Q: What does DFT-PBE give for rock salt PbSe (Fm$\bar{3}$m, No. 225)?
A: The incompressibility is 47 GPa.
Experimentally, it has a bulk modulus of 54 GPa (cubic, from elastic constants).

Task: estimate the DFT-PBEsol result for K$_2$N$_2$O$_3$S$_3$ (Pm, No. 6).
Answer: volume 20 Å³ per atom